Simulation summary

At the MGGAC level, a (001)-oriented Al6Fe5 surface (space group Immm) (17.7 Å thin film) shows a net magnetic moment of 0.8 μB/atom.